gas-phase reaction Al(CH3CH(CH2)CH3)2F → Al(CH3CH(CH2)CH3)(CH3)F + CH3CHCH2 by RPBE//PBE0-D3(BJ) (remark: the same calculation in ωB97M-V missed its lab check on main-group barriers) => activation enthalpy of an individual reaction step at 298 K 133.6 kJ mol⁻¹
gas-phase reaction BH2(iPr) → BH3 + propene by CCSD(T)//PBE0-D3(BJ) (remark: the same calculation in ωB97M-V missed its lab check; the saddle lies below the separated products) => single-step barrier height in enthalpy at 298 K 80.4 kJ mol⁻¹
gas-phase reaction MoO2Br2 + Si(CH3)(OSiH3)3 → MoO2(CH3)Br + SiBr(OSiH3)3, second reactant: a molecular model of a methyl; surface modeled: a low-k organosilicate by r2SCAN-D4//ωB97X-D3(BJ) (ωB97X-V for some structures) (remark: not checked against measurements; another of the model's groups binds in the highest saddle, which may lie too low) => enthalpy barrier at 298 K with respect to the free reactants on the singlet potential energy surface 173.6 kJ mol⁻¹
gas-phase reaction SbH2(OiPr) → SbH2(OH) + propene by ωB97M(2)//PBE0-D3(BJ) (remark: not checked against measurements) => single-step barrier height in enthalpy at 298 K 249.0 kJ mol⁻¹
gas-phase reaction Mo(thd)3 + H2 → MoH(thd)2 + Hthd, thd: 2,2,6,6-tetramethyl-3,5-heptanedionato by PBE0-D3(BJ) (remark: not checked against measurements; the saddle lies below the separated products; oxidative addition wasn't searched) => enthalpy of activation at 298 K (one step, relative to separated reactants) 125.6 kJ mol⁻¹, entropy of the transition state relative to the separated reactants at 298 K and 1 bar, single step -113 J/(mol K)
gas-phase reaction SeH(OMe) → Se + MeOH by ωB97M-V//PBE0-D3(BJ) (remark: not checked against measurements; the products need a change of spin) => single-step barrier height in enthalpy at 298 K 169.4 kJ mol⁻¹, one-step free-energy barrier, ΔG‡, at T = 298 K and p = 1 bar 171 kJ mol⁻¹, one-step free-energy barrier, ΔG‡, at T = 500 K and p = 1 bar 172 kJ mol⁻¹, one-step free-energy barrier, ΔG‡, at T = 700 K and p = 1 bar 174 kJ mol⁻¹
gas-phase reaction Ti(NMe2)4 + H2 → TiH(NMe2)3 + HNMe2 by ωB97M(2)//PBE0-D3(BJ) (remark: not checked against measurements) => enthalpy of activation at 298 K (one step, relative to separated reactants) 109.1 kJ mol⁻¹
homogeneous gas-phase protolytic reaction between SiH2Cl2 and HI producing SiHCl2I and H2 by r2SCAN-D4//ωB97X-D3(BJ) (remark: the same calculation in ωB97M-V missed its lab check on activation energies) => enthalpy barrier at 298 K with respect to the free reactants on the singlet potential energy surface 135.0 kJ mol⁻¹